PBE0@PBE run on SrCaSTe(11-20) surface (No. 160), 8.8 Å thick film finished: electron affinity χ = 1.80 eV
HSE06@PBE run on NbN (I41md), (110) surface, 7.2 Å film finished: electron affinity χ = 2.35 eV
LDA run on Cd₅S₃Se₂(100) surface (No. 119), 6.3 Å thick film finished: electron affinity χ = 4.32 eV
PBEsol+D3(BJ) run on LiBiBr4 (C2/m), sheet, 1 layer finished: electron affinity χ = 4.55 eV